Computed values

| Crystal | Case | Functional | Remark | Result |
|---|---|---|---|---|
| InGaZnO4 in a low-density amorphous state at 5.24 g/cm³ | O atom (neighbours Ga at 1.88 Å (which has 4 O), In at 2.10 Å (6 O), Zn at 2.22 Å (5 O), In at 2.36 Å (5 O); 2.82 Å from the defect) at an O vacancy (charge +2; the missing O was bonded to 1 In, 1 Ga and 2 Zn; nearest metals In at 2.3 Å, Zn at 2.4 Å, Zn at 2.5 Å, Ga at 2.8 Å and Zn at 3.4 Å), 1 eV broadening, energy scale calibrated to ZnO's measured peak | LAK with a full core hole on r²SCAN geometries | such values missed their lab check; a learned potential made the glass | X-ray absorption onset E_onset at the O K edge (0.25 Mb criterion) 531.25 eV; centroid energy of the O K-edge absorption spectrum between 528 and 548 eV 538.60 eV; location of the 1st of 3 maxima in the O K-edge absorption cross-section 533.3 eV; position of the 2nd of 3 oxygen K-edge absorption peaks 539.1 eV; O K-edge absorption peak energy (3rd of 3 peaks) 545.5 eV |
| amorphous indium gallium oxide with an atomic In:Ga ratio of 2:1 | O atom (neighbours In at 2.10 Å (which has 6 O), In at 2.12 Å (5 O), In at 2.21 Å (6 O), Ga at 2.29 Å (5 O)), defect-free, quenched sample 5, 1 eV broadening, energy scale calibrated to ZnO's measured peak | LAK with a full core hole on r²SCAN geometries | such values missed their lab check; a learned potential made the glass | X-ray absorption onset E_onset at the O K edge (0.25 Mb criterion) 531.50 eV; centroid energy of the O K-edge absorption spectrum between 528 and 548 eV 538.73 eV; location of the 1st of 4 maxima in the O K-edge absorption cross-section 533.6 eV; position of the 2nd of 4 oxygen K-edge absorption peaks 536.6 eV; O K-edge absorption peak energy (3rd of 4 peaks) 539.7 eV; position of the 4th of 4 absorption peaks at the O K edge 547.4 eV |